Formula	Space group	System	Functional	Remark	Result
the transition state of the gas-phase addition MoO2(acac)2 + BCl3 → MoO(BCl2O)(acac)2Cl	-	singlet path, step 1 of 2; acac: acetylacetonate	ωB97X-D3(BJ)	-	magnitude of the imaginary frequency 88 cm-1; total Hirshfeld charge on the first reactant's atoms 0.36 e
4H-SiC	-	Mg–B defect pair (Mg_Si–B_Si), on the quasi-cubic site of Si and the quasi-cubic site of Si, net spin 2 μB at charge +1 and 3 μB at charge 0	HISS + one-dimensional multiphonon theory with HSE06 coupling	the spin is unsure; a lower electronic state was found; the carrier changes its orbital on the way; from an extrapolated curve; such values missed their lab check badly, and real capture can be far faster	direct multiphonon capture cross-section at 300 K (hole capture at charge 0) 2.8e-15 cm²
bare Cu(110) substrate	-	ordered monolayer of the thiol C8H18S (R-SH → RS* + ½ H2, R = octyl), 4.46 molecules per nm², 2 per cell	r2SCAN+rVV10 on rev-vdW-DF2 geometries	this kind of calculation missed its lab check; without the metal adatoms that real thiolates bind; such changes were mostly too negative; a thicker slab binds a little more weakly	change in work function on coating -0.60 eV
interstitial Si near the interface of HfO2/SiO2 on Si(001)	-	2.5 Å into the amorphous HfO2 from interface 2, the first interface of SiO2 with HfO2, bonded to 1 Hf + 3 O at charge +2, bonded to 1 Hf + 3 O at charge 0, Fermi level at the VBM of Si, against Si	DFT-HSE06	one site in one model; not converged with the cell's size; not checked against measurements	formation energy (charge 0) 2.19 eV
amorphous InZnO_x (In/Zn = 1/3)	-	O atom (neighbours In at 2.06 Å (which has 6 O), In at 2.07 Å (6 O), In at 2.08 Å (6 O); 3.86 Å from the defect) at an O vacancy holding one H (charge -1; as H on metal; the missing O was bonded to 1 In and 3 Zn; nearest metals Zn at 1.9 Å, Zn at 2.1 Å, Zn at 2.1 Å, In at 2.2 Å and Zn at 3.1 Å)	DFT-r2SCAN	not checked against measurements; a learned potential made the glass; it may ionize in a larger cell; metals trap two of the electrons, and in HSE06 such forms are almost never as stable as charge +1; without the cell's charged background, about 0.2 eV higher per unit of positive charge; with the core hole its sign may differ	initial-state O 1s binding-energy shift (relative to its element's mean in the defect-free film) -0.62 eV; initial-state O 1s binding-energy shift (relative to the same atom without the defect) -0.64 eV
amorphous SiO2 surface at a coverage of 4.1 F atoms per nm²	-	C atom (bonded to 3 H and C; one of 6 alike) of intact adsorbed Mo(NtBu)2(NMe2)2, coverage 0.69 per nm²	HSE06 ΔSCF on r2SCAN+rVV10 geometries	its lab check passed, but had no case like this; one small patch, and a learned potential made the glass; the surface is metastable, as it has a lower form	core-level C 1s binding energy (from the vacuum level of the adsorbate-free surface, calibrated to one measured line) 290.70 eV
ordered In0.25Al0.75As	P-43m	S-on-As substitution (S_As), an ordered alloy	DD-RSH-CAM	-	distance from the S atom to its nearest neighbour, Al (charge -1) 2.27 Å; displacement of the S atom from the lattice site (charge -1) 0.60 Å
bare monoclinic-phase HfO2 (001) substrate	-	surface O atom (bonded to 2 Hf, and to Zr of the adsorbate; 0.1 Å above the adsorbate-free surface's top heavy atom) beside intact adsorbed ZrCl4, coverage 0.95 per nm²	HSE06 ΔSCF on r2SCAN+rVV10 geometries	its lab check passed, but had no case like this; the surface is metastable, as it has a lower form; partly dissociated, with a bond stretched by over 18%; a bond of the surface opens	core-level O 1s binding energy (from the vacuum level of the adsorbate-free surface, calibrated to one measured line) 535.56 eV; core-level O 1s binding-energy shift (relative to the substrate's own line) -0.48 eV
Ge	-	substitutional Hg atom (Hg_Ge), at the measured lattice, charge 0, spin 1, about C3v symmetry, nucleus: Ge with 4 Ge at 2.44 to 2.45 Å, 6.24 Å from the atom with the most spin, mean of 3 alike	DD-PBE0 on HSE06 geometries	the ground state is unsure; probably depends on the cell's size; sensitive to the k-mesh; the isotropic part lacks core polarization	isotropic ⁷³Ge hyperfine coupling a -1.18 MHz; axial ⁷³Ge hyperfine coupling b (A∥ = a + 2b) -0.62 MHz
HN(CH3)2 on Al-terminated D0₂₃-ZrAl3(110)	-	-	RPBE//rev-vdW-DF2	the same calculation in rev-vdW-DF2 missed its lab check on binding energies	harmonic free energy of adsorption at 10 Pa (200 °C) 0.66 eV; harmonic free energy of adsorption at 10 Pa (300 °C) 0.90 eV; harmonic free energy of adsorption at 10 Pa (400 °C) 1.15 eV
CoCl2(10-14) with one added CoCl2 unit	-	reaction Co* + Cl* + HBr(g) → CoBr* + HCl(g) at the added Co atom (originally bonded to 4 Cl), 1.49 nm² cell	HSE06-D3(BJ)//r2SCAN+rVV10	not checked against measurements	reaction energy of the ligand's uptake -0.17 eV
protolytic elimination of CH4 from Si(CH3)(NH2)3 + NH3 to form Si(NH2)4 in the gas phase	-	-	PBE0-D3(BJ)//ωB97X-D3(BJ)	the same calculation in ωB97M-V missed its lab check on activation energies	activation enthalpy at 298 K (from separated reactants, singlet path) 165.8 kJ/mol
gas-phase ligand exchange MoHCp(CO)3 + SiH3N(CH3)2 → Mo(N(CH3)2)Cp(CO)3 + SiH4	-	-	ωB97X-D3(BJ)	-	Mo-H distance (reacting bond in the first reactant) 1.70 Å; Mo-H Mayer bond order (reacting bond in the first reactant) 0.72; Hirshfeld charge on the Mo in the first reactant 0.30 e; Si-N distance (reacting bond in the second reactant) 1.72 Å; Si-N Mayer bond order (reacting bond in the second reactant) 1.11; Hirshfeld charge on the Si in the second reactant 0.34 e
a-SiO2 on a-InGaZnO4	-	Ga atom (bonded to 4 O at 1.81 to 1.91 Å; 3.8 Å from the defect's centre; 2.8 Å into the amorphous InGaZnO4 from the interface) at interstitial O (charge +2; 6.2 Å into the amorphous InGaZnO4 from the interface) in a stack	PBEsol ΔSCF on HSE06 geometries	atoms' shifts narrowly missed their lab check; one small model of the interface; includes a wider rearrangement of the stack; an unsure alignment; atoms move off their sites	core-level Ga 2p binding-energy shift (relative to the same atom without the defect) 0.26 eV; initial-state part of the Ga 2p shift (relative to the same atom without the defect) 0.28 eV; final-state (screening) part of the Ga 2p shift (relative to the same atom without the defect) -0.02 eV
IrSi	Pnma	Os solute, rich limits set by the pure elements or spontaneous vacancies, ignoring other compounds	PBEsol on r2SCAN geometries	not checked against measurements	equilibrium activation energy of diffusion as an interstitial, from its most stable site (Ir-rich) 4.06 eV; equilibrium activation energy of diffusion as an interstitial, from its most stable site (Si-rich) 5.51 eV
H_O in a-InNbO (In:Nb = 5:1)	-	mean over sites	HSE06 (relaxed in HSE06)	a learned potential made the glass; not checked against measurements	reaction energy per H of filling the vacancy from H2 gas (negative if favourable) (charge 0 when empty and +1 when filled, Fermi level at the conduction band minimum) -0.15 eV; reaction energy per H of filling the vacancy from H2 gas (negative if favourable) (charge +2 when empty and +1 when filled, Fermi level at the conduction band minimum) -0.06 eV
gaseous InMe2(NSi2H6)	-	name: (disilylamido)dimethylindium	binary-encounter-Bethe (BEB) theory on G0W0 levels//ωB97X-D3(BJ)	not checked against measurements	electron-impact ionization rate coefficient (Maxwellian electrons, kT = 2 eV) 5.8e-16 m³/s; electron-impact ionization rate coefficient (Maxwellian electrons, kT = 3 eV) 4.8e-15 m³/s; electron-impact ionization rate coefficient (Maxwellian electrons, kT = 5 eV) 3.2e-14 m³/s; electron-impact ionization rate coefficient (Maxwellian electrons, kT = 10 eV) 1.6e-13 m³/s
amorphous GaZnO_x (Ga/Zn = 1/1)	-	O atom (bonded to 2 Ga and 2 Zn; 2.36 Å from the defect) at an O vacancy (charge +2; the missing O was bonded to 1 Ga and 2 Zn; nearest metals Zn at 1.9 Å, Ga at 2.4 Å, Zn at 2.4 Å, Ga at 2.7 Å and Zn at 2.8 Å)	LAK on r2SCAN geometries	such values missed their lab check; a learned potential made the glass	quadrupole coupling C_Q of ¹⁷O -2.72 MHz
Si(100)-(2×1) with 0.5 ML NH2 and 0.5 ML H (one of each on every dimer, NH2 all on one side of the row)	-	band of the symmetric N-H stretch of NH2 bonded to Si (2 modes per cell) at the reacting site before the step N-H* + Hf(NEtMe)4 → N-Hf(NEtMe)3* + HNEtMe, 1.2 nm² cell	rev-vdW-DF2	not checked against measurements	infrared intensity (per cell, field normal to the surface) 5.7 km/mol
VSi2	P6222	B trapped at a vacancy of Si, B next to 5 Si and 5 V	DFT-r2SCAN	-	vibrational energy ħω of B in the fixed host (lowest of three modes) 35 meV; vibrational energy ħω of B in the fixed host (middle of three modes) 36 meV; vibrational energy ħω of B in the fixed host (highest of three modes) 44 meV
amorphous In-Ga-Zn oxide (In:Ga:Zn = 2:1:3)	-	O atom (bonded to 1 Ga and 3 Zn; 3.59 Å from the defect) at an O vacancy holding two H (charge +2; as one H on metal and a hydroxyl; the missing O was bonded to 3 In and 1 Zn; nearest metals In at 2.1 Å, In at 2.1 Å, Zn at 2.5 Å, In at 2.6 Å and Zn at 3.2 Å)	HSE06 on r2SCAN geometries	such values missed their lab check; a learned potential made the glass	quadrupole coupling C_Q of ¹⁷O -3.21 MHz
cleavage of SiH2I2* into SiHI2* + H* on a tetragonal MoSi2(112) slab terminated by Si and pre-covered by 9.7 CO per nm²	-	1.24 nm² cell	optB88-vdW//rev-vdW-DF2	the same calculation in rev-vdW-DF2 missed its lab check on clean surfaces' barriers; the layer has a lower arrangement that the search missed; the surface itself rearranges; counts from the reactant's rearranged layer; the top may be too high, as its layer is in a higher form than the reactant's; may include a further rebuilding of the surface; the clean surface was searched harder than the layer; it binds differently on the clean surface	energy of the transition state less that on the clean surface, both relative to the gas 3.42 eV
the gas-phase ligand exchange WH2(O)Cl2 + BH3 → WH3(O)Cl + BH2Cl	-	-	collision-limit rate theory on r2SCAN-D4//ωB97X-D3(BJ)	not checked against measurements; no saddle was found, and the real rate may be far lower	log10 of an upper bound on the rate constant in cm³ molecule⁻¹ s⁻¹ (100 °C, high-pressure limit) -9.9; log10 of an upper bound on the rate constant in cm³ molecule⁻¹ s⁻¹ (200 °C, high-pressure limit) -9.7; log10 of an upper bound on the rate constant in cm³ molecule⁻¹ s⁻¹ (300 °C, high-pressure limit) -9.5; log10 of an upper bound on the rate constant in cm³ molecule⁻¹ s⁻¹ (400 °C, high-pressure limit) -9.4
the reaction MoO2I* → MoOI* + O* on Mo(110) precovered with 6.2 O per nm²	-	1.12 nm² cell	harmonic transition-state theory on r2SCAN+rVV10//rev-vdW-DF2	the same calculation in rev-vdW-DF2 missed its lab check on clean surfaces' barriers; the layer rearranges into a higher form than its reference, and a lower one may exist	log10 of the forward rate constant in s⁻¹ (200 °C) 7.5; log10 of the forward rate constant in s⁻¹ (300 °C) 8.5; log10 of the forward rate constant in s⁻¹ (400 °C) 9.1
β-Si3N4	-	Hf–C defect pair (Hf_Si–C_Si), charge +1, spin 1/2, about C1 symmetry, nucleus: Si with 4 N at 1.73 to 1.74 Å, 1.73 Å from the atom with the most spin	PBEsol on HSE06 geometries	the isotropic part lacks core polarization	isotropic ²⁹Si hyperfine coupling a 22.7 MHz; axial ²⁹Si hyperfine coupling b (A∥ = a + 2b) 0.74 MHz
amorphous InGaZnO4	-	O atom (bonded to 2 In and 1 Ga; 3.99 Å from the defect) at interstitial H (charge +1; as a hydroxyl; nearest metals Ga at 2.5 Å, Ga at 2.5 Å, In at 2.8 Å, In at 2.8 Å and Ga at 3.2 Å)	DFT-r2SCAN	such values missed their lab check; a learned potential made the glass; includes a lasting rearrangement of the glass	quadrupole coupling C_Q of ¹⁷O 5.28 MHz; field-gradient asymmetry η 0.36
formation of Ti(CH3)Cl2 and SiCl4 from Ti(CH3)Cl3 and SiCl3 via gas-phase abstraction	-	-	ωB97X-D3(BJ)	-	reaction entropy at 298 K and 1 bar 1.0 J/(mol K); zero-point contribution to the reaction enthalpy -1.9 kJ/mol
AlSb	-	Ba-on-Al substitution (Ba_Al), with the pure elements as reservoirs	DFT-HSE06	not converged with the cell's size; not checked against measurements	formation energy with Fermi level at valence band top (charge +1) 0.90 eV
an O vacancy with added Cl near the interface of monoclinic HfO2(001) on amorphous SiO2	-	0.7 Å into the monoclinic HfO2 from interface 1	HISS	one site in one model; shallow levels aren't counted; the defect moves or rebonds away from this site	stable charge with the Fermi level at the VBM of monoclinic HfO2 1 e; stable charge with the Fermi level at the CBM of monoclinic HfO2 -1 e
clean (001) facet of m-WO3	-	etch step CH3Cl(g) → CH3 (on 1 O) + Cl (on 1 W) (CH3Cl breaking its C-Cl bond), 1.08 nm² cell	HSE06-D3(BJ)//r2SCAN+rVV10	not checked against measurements	reaction energy (from the separated reactants to the product) -0.10 eV
a shorted capacitor of wurtzite Ga0.67Sc0.33N (0001) between Rh-ended RhAl(001) electrodes	-	8 cation planes thick, ordered alloy with zigzag chains of the rarer cation, CsCl-type RhAl strained to fit the film, abrupt single-domain model, planes counted from the interface that the polarization points away from	r2SCAN+rVV10	not checked against measurements	mean cation Bader charge in cation plane 7 1.69 e; mean cation Bader charge in cation plane 8 1.48 e
InP(110) (clean surface)	-	O atom (bonded to C, and to In of the surface) of intact adsorbed HCOOH, coverage 0.68 per nm²	r2SCAN ΔSCF on r2SCAN+rVV10 geometries	not checked against measurements; less sure, as electrons probably drifted into a level that the hole pulls down	core-level O 1s binding-energy shift (relative to O bonded to C in gaseous HCOOH) -1.22 eV; final-state (screening) part of the O 1s shift (relative to O bonded to C in gaseous HCOOH) -2.53 eV